## TiN (100), bare, reaction Zr(NMe2)4 → C8H23N4Zr* + H* (by C-H scission, with the H going to the surface's N; Zr(NMe2)4 = tetrakis(dimethylamido)zirconium), 1.16 nm² cell
rev-vdW-DF2//r²SCAN+rVV10 results
remark: not checked against measurements
reaction energy with the products still adsorbed, referenced to the separated reactants: -1.50 eV

## surface reaction CH₃C(O)O_ads → CH₃CO_ads + O_ads on single-crystal Rh(111)
rev-vdW-DF2 results
remark: not checked against measurements
reaction energy for separately adsorbed reactants and products: 0.23 eV

## SiF₂CH₃* → CH₃* + SiF₂* reaction on silicon-terminated IrSi(011) (axes b < a < c)
rev-vdW-DF2 results
remark: not checked against measurements
reaction energy for separately adsorbed reactants and products: -0.55 eV

## bare W(110), reaction Mo(CO)6 → Mo(CO)5* + CO* at a full inhibitor layer of trimethylamine (bound by NMe3 → C3H8N* + ½ H2; 3.4 per nm²), less one molecule per cell,, 1.48 nm² cell
rev-vdW-DF2//r²SCAN+rVV10 results
remark: not checked against measurements; the inhibitors move aside, over an unknown barrier
reaction energy with the products still adsorbed, referenced to the separated reactants: -3.66 eV

## amorphous SiO2 with 4.1 OH per nm², carrying the product of O-H* + Mo(PhEt)2 → O-Mo(PhEt)(PhEt·H)*, reaction Mo(PhEt)(PhEt·H)* + H2 → MoH(PhEt)(PhEt·H)* + H* (with that H on an atom that held the fragment), 1.45 nm² cell
r²SCAN+rVV10 results
remark: not checked against measurements; a product has no bond to the surface, and might desorb; a structure isn't fully relaxed; one patch of a glass that a learned potential made; other bonds change too; the precursor's own reaction is doubtful; the slab has a lower form
reaction energy with the products still adsorbed, referenced to the separated reactants: -0.13 eV

## surface reaction CH₃CH₂OH_ads → CH₂CH₂OH_ads + H_ads on single-crystal Ir(111)
optB88-vdW//rev-vdW-DF2 results
remark: not checked against measurements
reaction energy for separately adsorbed reactants and products: -0.16 eV

## surface dissociation step Al(CH₃)₂F* + * → Al(CH₃)₂* + F* on Al/Rh-terminated RhAl(110)
rev-vdW-DF2 results
remark: this method puts whole depositions too far uphill
reaction energy for separately adsorbed reactants and products: 0.85 eV

## clean Mo(110), reaction MoCl5 → MoCl4* + Cl* at a full inhibitor layer of butyl(dimethylamino)dimethylsilane (bound by SiMe2(nBu)(NMe2) → SiC8H20N* + ½ H2; 2.0 per nm²), 1.54 nm² cell
r²SCAN+rVV10 results
remark: not checked against measurements; other bonds change too; the inhibitors move aside, over an unknown barrier
reaction energy with the products still adsorbed, referenced to the separated reactants: -6.50 eV